First-principles data

Crystal	Case	Method	Result
product complex of the gas-phase ligand exchange RhCp(CO)2 + AlH3 → RhH(CO)2 + AlH2Cp	singlet spin state	ωB97X-D3(BJ)	Al–C distance (bond formed in the reaction) 2.12 Å; Al–C Mayer BO (bond made in the reaction) 1.62
gaseous AlMe2(SiH3)⁺	doublet, cation of: dimethyl(silyl)aluminium	ωB97X-D3(BJ)	aluminum–carbon distance (centre to ligand) 1.921 Å; d(Al–Si) 2.759 Å; angle between two Al–C bonds 151 degrees; minimum C-Al-Si angle 104 degrees; widest C–Al–Si angle 105 degrees